Calculated properties

[a search for hops corrected in HSE06 (with a learned potential, which alone relaxed some or all structures)] MgSc2Se4 (Imma), ion: Mg, by: vacancy, directions: 1: HSE06 hybrid-functional diffusion barrier of magnesium vacancies along the easiest route = 0.67 eV
[a search for hops corrected in HSE06 (with a learned potential, which alone relaxed some or all structures)] Mg16TeSe12S3 (P63/mmc), ion: Mg, by: vacancy, directions: 1: HSE06 hybrid-functional diffusion barrier of magnesium vacancies along the easiest route = 0.12 eV
[a search for hops corrected in HSE06 (with a learned potential, which alone relaxed some or all structures)] Mg16Se13S3 (P6_3/mmc), ion: Mg, by: vacancy, directions: 1: HSE06 hybrid-functional diffusion barrier of magnesium vacancies along the easiest route = 0.16 eV
[a search for hops corrected in HSE06 (with a learned potential, which alone relaxed some or all structures)] MgSe (Cmc2_1), ion: Mg, by: vacancy, directions: 1: HSE06 hybrid-functional diffusion barrier of magnesium vacancies along the easiest route = 0.37 eV
[a search for hops corrected in HSE06 (with a learned potential, which alone relaxed some or all structures)] Mg32TeSe25S6 (P-6m2), ion: Mg, by: vacancy, directions: 1: HSE06 hybrid-functional diffusion barrier of magnesium vacancies along the easiest route = 0.15 eV
[a search for hops corrected in HSE06 (with a learned potential, which alone relaxed some or all structures)] Li2MgCl4 (Fd-3m), ion: Mg, by: vacancy, directions: 1: HSE06 hybrid-functional diffusion barrier of magnesium vacancies along the easiest route = 0.46 eV